Within MACE-MPA-0 (machine-learned potential), Co₃GePtSi₃ (space group Pm) is found to have a V/N of 13 A^3/atom.